Simulation summary

MgTa2Pd9 in I4/mmm, #139 by r2SCAN meta-GGA => dNN(Pd–Pd) 2.72 Å, nearest-neighbour Ta–Pd distance 2.72 Å, nearest-neighbour Mg–Pd distance 2.79 Å